Crystal	Space group	System	Functional	Result
AgCu₃O₂	R3̄m	temperature: 600, bands: hse06, carriers: electrons, doping: 19	AMSET without the carriers' screening of phonons (r2SCAN's bands fitted to HSE06's, with spin-orbit coupling)	mobility of electrons at 600 K by AMSET 12 cm²/(V s); mobility of electrons at 600 K by AMSET along the second-best axis 10 cm²/(V s); share of polar phonons in the pure crystal's scattering of electrons at 600 K 84 %; rate at which polar phonons scatter electrons in the pure crystal at 600 K 104.0 per ps; mobility with 10¹⁹ electrons per cm³ at 600 K by AMSET 11 cm²/(V s); conductivity with 10¹⁹ electrons per cm³ at 600 K by AMSET 17 S/cm
AuGaTe₂	Ibam	temperature: 600, bands: hse06, carriers: electrons, doping: 19	AMSET without the carriers' screening of phonons (r2SCAN's bands fitted to HSE06's, with spin-orbit coupling)	mobility of electrons at 600 K by AMSET 280 cm²/(V s); mobility of electrons at 600 K by AMSET along the second-best axis 320 cm²/(V s); share of polar phonons in the pure crystal's scattering of electrons at 600 K 97 %; rate at which polar phonons scatter electrons in the pure crystal at 600 K 28.8 per ps; mobility with 10¹⁹ electrons per cm³ at 600 K by AMSET 183 cm²/(V s); conductivity with 10¹⁹ electrons per cm³ at 600 K by AMSET 293 S/cm
In₃S₃Tl	Pnnm	temperature: 600, bands: hse06, carriers: electrons, doping: 19	AMSET without the carriers' screening of phonons (r2SCAN's bands fitted to HSE06's, with spin-orbit coupling)	mobility of electrons at 600 K by AMSET 54 cm²/(V s); mobility of electrons at 600 K by AMSET along the second-best axis 55 cm²/(V s); share of polar phonons in the pure crystal's scattering of electrons at 600 K 98 %; rate at which polar phonons scatter electrons in the pure crystal at 600 K 132.0 per ps; mobility with 10¹⁹ electrons per cm³ at 600 K by AMSET 50 cm²/(V s); conductivity with 10¹⁹ electrons per cm³ at 600 K by AMSET 81 S/cm
Cu₂O₂Pb	C2/c	temperature: 600, bands: hse06, carriers: electrons, doping: 19	AMSET without the carriers' screening of phonons (r2SCAN's bands fitted to HSE06's, with spin-orbit coupling)	mobility of electrons at 600 K by AMSET 20 cm²/(V s); mobility of electrons at 600 K by AMSET along the second-best axis 19 cm²/(V s); share of polar phonons in the pure crystal's scattering of electrons at 600 K 99 %; rate at which polar phonons scatter electrons in the pure crystal at 600 K 198.6 per ps; mobility with 10¹⁹ electrons per cm³ at 600 K by AMSET 18 cm²/(V s); conductivity with 10¹⁹ electrons per cm³ at 600 K by AMSET 29 S/cm
AuCu₃O₂	I4₁32	temperature: 600, bands: hse06, carriers: electrons, doping: 19	AMSET without the carriers' screening of phonons (r2SCAN's bands fitted to HSE06's, with spin-orbit coupling)	mobility of electrons at 600 K by AMSET 25 cm²/(V s); mobility of electrons at 600 K by AMSET along the second-best axis 25 cm²/(V s); share of polar phonons in the pure crystal's scattering of electrons at 600 K 78 %; rate at which polar phonons scatter electrons in the pure crystal at 600 K 65.6 per ps; mobility with 10¹⁹ electrons per cm³ at 600 K by AMSET 19 cm²/(V s); conductivity with 10¹⁹ electrons per cm³ at 600 K by AMSET 31 S/cm
TlCuHfTe3	Pnma	-	AMSET without the carriers' screening of phonons (r2SCAN's bands fitted to HSE06's, with spin-orbit coupling)	mobility of electrons at 600 K by AMSET 12 cm²/(V s); peak power factor with electrons at 600 K by AMSET 9.2 μW/(cm K²); Seebeck coefficient with 10¹⁹ electrons per cm³ at 600 K by AMSET -393 μV/K; peak figure of merit with electrons at 600 K for an assumed lattice 0.40; mobility of electrons at 600 K by AMSET along the second-best axis 2 cm²/(V s); rate at which polar phonons scatter electrons in the pure crystal at 600 K 212.5 per ps
GaNaTe₃	Pnma	temperature: 600, bands: hse06, carriers: electrons, doping: 19	AMSET without the carriers' screening of phonons (r2SCAN's bands fitted to HSE06's, with spin-orbit coupling)	mobility of electrons at 600 K by AMSET 25 cm²/(V s); mobility of electrons at 600 K by AMSET along the second-best axis 22 cm²/(V s); share of polar phonons in the pure crystal's scattering of electrons at 600 K 94 %; rate at which polar phonons scatter electrons in the pure crystal at 600 K 120.1 per ps; mobility with 10¹⁹ electrons per cm³ at 600 K by AMSET 21 cm²/(V s); conductivity with 10¹⁹ electrons per cm³ at 600 K by AMSET 34 S/cm
GeI₂	P6₃/mmc	temperature: 600, bands: hse06, carriers: electrons, doping: 19	AMSET without the carriers' screening of phonons (r2SCAN's bands fitted to HSE06's, with spin-orbit coupling)	mobility of electrons at 600 K by AMSET 9 cm²/(V s); mobility of electrons at 600 K by AMSET along the second-best axis 9 cm²/(V s); share of polar phonons in the pure crystal's scattering of electrons at 600 K 97 %; rate at which polar phonons scatter electrons in the pure crystal at 600 K 332.0 per ps; mobility with 10¹⁹ electrons per cm³ at 600 K by AMSET 8 cm²/(V s); conductivity with 10¹⁹ electrons per cm³ at 600 K by AMSET 13 S/cm